[DFT-LDA] In3GaAlSb5 (R3m), In-site Pb (site 2 of 3), 1/12 substitution (remark: doubtful: it includes the strain energy of another functional's geometry): substitution energy = 0.94 eV
[MACE-MPA-0+D3(BJ) (machine-learned potential)] NbVO5 (Cm): volume per atom = 13.5 Å3/atom
[DFT (PBEsol)] EuAl2 (Fd-3m), neutral Al on the Eu site, 24 atoms/cell: density of states N(E) averaged over approximately EF ± 0.4 eV = 1.297 states/eV per atom, spin polarization ratio near the Fermi energy = 60.58 %, total spin magnetic moment of the cell = 48.93 Bohr magnetons, maximum local spin moment = 6.524 Bohr magnetons
[DFT (PBE)] nickel monosilicide, slab model of the (001) surface, with a thickness of about 11 Å: WF = 4.46 eV
[HSE06 hybrid DFT] Li4ZrTiSi2O10 (P4mm): calculated energy band gap = 5.09 eV
[r2SCAN meta-GGA] monoclinic Li2ZrO3 (C2/c), (010) surface, 4.5 Å film: CBM depth below vacuum = 2.73 eV
[optB88-vdW] SnSiGe2 (R3m), Si-site B, 25% B-doped: density of states N(E) averaged over approximately EF ± 0.4 eV = 0.156 states/eV per atom
[DFT (PBE)] MoP (P-6m2), (11-20) surface, 11.3 Å film: γ_surf = 2.37 J/m2
[r2SCAN meta-GGA] HfZr2N3 (P-3m1), N-site C (site 4 of 4), 1/18 substitution: density of states N(E) averaged over approximately EF ± 0.4 eV = 0.249 states/eV per atom
[DFT-LDA] SrCaH4 (Pmc21), (010) surface, 13.9 Å film (remark: doubtful: it includes the strain energy of another functional's geometry): γ_surf = 0.79 J/m2
[r2SCAN meta-GGA] La9Pd2Pt4 (P1): ρ = 8.868 g/cm3, mean nearest-neighbor separation = 3.002 Å, cell length a = 7.799 Å, lattice parameter b = 7.856 Å, cell length c = 7.862 Å, average distance between Pt and its 9 nearest neighbours = 3.142 Å
[r2SCAN+D3(BJ)] Pt4Te7S (P3), Te-site Bi (site 2 of 3), 1/21 substitution: cell length a = 7.979 Å, cell length c = 5.268 Å, mean dopant-site bond length (CN = 3) = 2.758 Å, volume change per atom = 0.288 %
[DFT-LDA] Hf2TiCN2 (I4/mmm), (001) slab, 13.7 Å thick film (remark: doubtful: it includes the strain energy of another functional's geometry): γ_surf = 1.41 J/m2
[DFT (PBE)] ScCoSn (Fmmm), Co-site Ni, 25% Ni-doped: density of states N(E) averaged over approximately EF ± 0.4 eV = 0.958 states/eV per atom, spin polarization ratio near the Fermi energy = 9.86 %, total spin magnetic moment of the cell = 0.760 Bohr magnetons, maximum local spin moment = 0.131 Bohr magnetons
[DFT (PBE)] MgZn3O4 (Pm-3m): modulus of rigidity (Hill average) = 74.26 GPa, polycrystalline Young's modulus (Hill) = 193.4 GPa, ΔH_mix relative to MgO (Fm-3m) and ZnO (Fm-3m) = -4.057 meV/atom, Voigt-Reuss-Hill Poisson ratio ν_VRH = 0.302, longitudinal acoustic velocity (polycrystalline average) = 6.680 km/s, transverse acoustic velocity vT in polycrystalline form = 3.558 km/s
[PET-OMat-S (machine-learned potential)] Sn3GeO8 (Cmmm), Sn-site Nb (site 1 of 2), 1/6 substitution: substitution energy = -2.36 eV
[optB88-vdW] rock-salt ZnO (Fm-3m): modulus of rigidity (Hill average) = 92.20 GPa, polycrystalline Young's modulus (Hill) = 240.6 GPa, c11 = 307.6 GPa, c12 = 154.0 GPa, c44 = 104.2 GPa, Voigt-Reuss-Hill Poisson ratio ν_VRH = 0.305 [experimental value: ZnO (P63mc): shear modulus = 45.6 GPa (ceramic, pore-free), Young's modulus = 122 GPa (single crystal), Poisson's ratio = 0.34]
[PBE+D3] rocksalt barium selenide (remark: doubtful: it includes the strain energy of another functional's geometry): ΔEf = -2.06 eV atom⁻¹ [experimental value: formation enthalpy = -89 kcal/mol (298.15 K)]
[DFT (PBE)] L10 NiFe, (110) slab, 10.5 Å thick film: density of states N(E) averaged over approximately EF ± 0.2 eV = 0.797 states/eV per atom, maximum local spin moment = 3.042 Bohr magnetons
[r2SCAN+rVV10] TiAl2 (I4_1/amd), (001) slab, 18.2 Å thick film (remark: doubtful: it includes the strain energy of another functional's geometry): γ_surf = 1.91 J/m2
[MACE-MPA-0 (machine-learned potential)] BaSr2Sn3O9 (P-3m1): volume per atom = 14.1 Å3/atom
[HSE03] TiSnS4 (Imma), (110) slab, 5.0 Å thick film: calculated minimum direct energy gap = 1.385 eV
[DFT (PBE)] SnSiC2 (P3m1), neutral interstitial C, 36 atoms/cell: greatest distance moved by any host atom = 0.725 Å
[DFT (PBEsol)] anhydrite (calcium sulphate), (100) slab, 3.5 Å thick film: valence band maximum below the vacuum level = 7.16 eV